Simulation summary

With r2SCAN meta-GGA, we obtain for In₃AuCa (I4mm) an absorption of a small sphere in water (400 to 700 nm) of 13 μm²/μm³ and an absorption of a small sphere in water (700 to 1350 nm) of 4.6 μm²/μm³.
Calculations on C28H26N4NiS4 (P-1) with r2SCAN+rVV10 shifted to the HSE06 gap yield a refractive index at long wavelengths of 1.84, an electronic permittivity of 3.39, a refractive index at 589 nm of 1.89, a birefringence at long wavelengths of 0.317, a birefringence at 589 nm of 0.360 and a Abbe number of 22.
With r2SCAN+rVV10, we obtain for NpTl₂RbCl₆ (R3) a volume of 34.0 Å³/atom.
Calculations on CdCaKBr₅ (C2/c) with r2SCAN+rVV10 yield a calculated least direct gap of 3.87 eV.
Calculations on SnSrO₃ (R-3) with HSE06 hybrid DFT yield a calculated band gap of 4.51 eV. In the lab, SnSrO3 (Pnma) shows a band gap of 4.0 eV (approximate value).
Calculations on AlGa₅Ti₄ (P4/m) with r2SCAN meta-GGA yield a mean interband ε2 from 800 to 2500 nm of 31.
Calculations on Cr₂CeIO₈ (Cmmm) with r2SCAN meta-GGA yield a formation energy of -1.84 eV/atom.
With r2SCAN meta-GGA, we obtain for IrSrO₃ (P6₃/mmc) a volume of 13.4 Å³/atom.